Calculated properties

compound & case & theory & remark & result \\
\hline
Te at the S position paired with a vacancy of S across the layer in a free-standing 2H-MoS₂ monolayer & - & r2SCAN+rVV10 & not checked against measurements & formation enthalpy of the neutral defect relative to solid Te and α-S 4.26 eV \\
bare Pt(111) & ordered monolayer of the amine C4H11N (R-NH2 → RNH2*, R = butyl), 4.28 molecules per nm², 2 per cell & r2SCAN+rVV10 on rev-vdW-DF2 geometries & this kind of calculation missed its lab check; such changes were mostly too negative & change in work function after coating (Δφ) -3.48 eV \\
gaseous BH2 & name: boron dihydride & binary-encounter-Bethe (BEB) theory on Hartree-Fock orbitals with an ωB97M-V threshold & this method missed its lab check & maximum of the total ionization cross section σ_ion(E) for electron collisions 3.08 Å² \\
a-In₂O₃ & In atom (bonded to 5 O; to 6 O without the defect; 3.70 Å from the defect) at interstitial H (charge +1; as a hydroxyl; nearest metals In at 2.6 Å, In at 2.7 Å, In at 2.7 Å, In at 2.9 Å and In at 2.9 Å) & HSE06 on r2SCAN geometries & such values missed their lab check, which had only other elements; a learned potential made the glass & C_Q (e²qQ/h) of ¹¹⁵In -164 MHz \\
bare (110) surface of RuO₂ & ordered monolayer of the amine C18H39N (R-NH2 → RNH2*, R = octadecyl), packing density 3.4 molecules/nm², 2 per supercell & rev-vdW-DF2 & this kind of calculation missed its lab check; r2SCAN+rVV10's magnetism here may be an artefact; without spin, though the layer may be magnetic & monolayer thickness (top atom of the uncoated surface to top atom of the molecules, excluding H) 14.2 angstrom \\
diamond(110) covered with H & reaction NH2(g) + H* → NH3(g) (abstraction by a radical) at a surface C atom, in-plane supercell area 1.07 nm² & transition-state theory on HSE06-D3(BJ)//r2SCAN+rVV10 with a CCSD(T) cluster correction & r2SCAN+rVV10 missed its lab check on barriers & base-10 logarithm of the per-site rate (s⁻¹, per free site) of barrier crossing from the gas at 1 Torr and 700 °C 2.4; base-10 logarithm of the per-site rate (s⁻¹, per free site) of barrier crossing from the gas at 1 Torr and 900 °C 2.7; base-10 logarithm of the per-site rate (s⁻¹, per free site) of barrier crossing from the gas at 1 Torr and 1100 °C 2.9 \\
CHOH/Rh(100) & - & RPBE//rev-vdW-DF2 & the same calculation in rev-vdW-DF2 missed its lab check & ΔEf (vs. CH₄(g), H₂O(g), H₂(g)) 1.64 eV \\
bare Si0.5Ge0.5(100), with buckled dimers (p(2×2)) & etch step (*Ge)(*GeF)(*Si)SiF → (*Ge)(*Si)SiF2 + *Ge (F moving from its neighbour; once the site has reacted with 1 F2), 1.22 nm² cell & transition-state theory on r2SCAN+rVV10 & this method missed its lab check on barriers; one random arrangement of the alloy & log10 of the first-order rate constant (s⁻¹) for crossing the reaction barrier at 25 °C -5.9; log10 of the first-order rate constant (s⁻¹) for crossing the reaction barrier at 250 °C 2.2; log10 of the first-order rate constant (s⁻¹) for crossing the reaction barrier at 600 °C 6.5 \\